formula & symmetry & system & theory & remark & result \\
\hline
Ti4O5 & I4/m & antimony-on-titanium substitution, substituted fraction x = 1/16 & r2SCAN+SOC & doubtful: it includes the strain energy of another functional's geometry & substitution energy E_sub 6.08 eV \\
Pd8GaGe2 & Immm & - & r²SCAN & - & lattice parameter along the a axis 4.013 Å; unit-cell parameter b 7.068 Å; c lattice constant 11.66 Å \\
Fr2WOCl5 & I4mm & - & PBEsol & - & C33 19.26 GPa; C44 7.07 GPa; Hill-averaged Poisson ratio 0.283; polycrystalline longitudinal elastic wave velocity v_l 1.927 km/s; transverse acoustic velocity v_T in polycrystalline form 1.060 km/s; Debye temperature derived from elastic moduli 113.2 K \\
ordered Cd0.75Zn0.25S0.5Te0.5 & P3m1 & neutral zinc vacancy, 32-site supercell & PBEsol & doubtful & net spin magnetization integrated over the cell 0.222 μ_B; maximum local spin moment 0.050 μ_B \\
CaPd4Ga6 & P-6m2 & aluminum-on-gallium substitution (11-fold site), x_Al = 5.56% & HSE06 & - & mean density of states in a window of roughly ±0.4 eV centred on E_F 0.296 states/eV per atom \\
HfSn2S6 & P-3m1 & neutral hafnium vacancy, 36-site supercell & rev-vdW-DF2 & doubtful: the moment doesn't fit the electron count, so bands are partly filled on this k-mesh & net spin magnetization integrated over the cell 0.667 μ_B; maximum local spin moment 0.074 μ_B \\
YIn3Te4 & R-3m & neutral indium vacancy (site 2 of 2), relative to the pure elements, supercell of 32 atoms & PBEsol & - & energy of formation 0.19 eV \\
Mo2Ru4CuAl(11-20) surface & R-3m & 10.6 Å thick & r²SCAN & - & mean density of states in a window of roughly ±0.2 eV centred on E_F 0.539 states/eV per atom \\
TlMo2O2Cl7 & P-1 & - & r²SCAN & - & calculated energy of the lowest unoccupied state relative to the highest occupied state 1.333 eV \\
Ba2SnBiO6 & Fm-3m & neutral tin-on-bismuth antisite, 40-site supercell & TM & - & mean density of states in a window of roughly ±0.4 eV centred on E_F 0.090 states/eV per atom \\
NiGeO3(11-20) surface & R-3 & 9.9 Å thick & PBEsol & - & surface energy γ 1.47 J/m2 \\
ordered In0.2Al0.8As0.5Sb0.5 & P1 & germanium-on-indium substitution (next to 3 As and 1 Sb), substituted fraction x = 1/4 & r²SCAN & - & lattice parameter along the a axis 4.270 Å; unit-cell parameter b 7.334 Å; c lattice constant 17.43 Å; volumetric strain based on volume per atom -0.477 % \\
tetragonal Cu2CdGeSe4 & - & lithium-on-cadmium substitution, substituted fraction x = 1/4 & LAK & doubtful: it includes the strain energy of another functional's geometry & substitution energy E_sub -0.76 eV \\
Sc8Bi3AsTe4 & R-3m & iodine-on-tellurium substitution (site 1 of 2), substituted fraction x = 1/8 & r2SCAN+SOC & - & mean density of states in a window of roughly ±0.4 eV centred on E_F 0.535 states/eV per atom \\
Sr2MgAu4Ge3 & P-4m2 & neutral magnesium-on-gold antisite (site 3 of 3), 30-site supercell & HSE03 & - & mean density of states in a window of roughly ±0.4 eV centred on E_F 0.360 states/eV per atom \\
FeOBr & P2/c & neutral iron vacancy, relative to the pure elements, supercell of 24 atoms & rVV10 & - & energy of formation 2.67 eV \\